Simulation summary

When YAsS(010) surface in Pnma, orthorhombic (3.8-Å-thick slab) is calculated with DFT (r2SCAN), the electron affinity is 4.76 eV.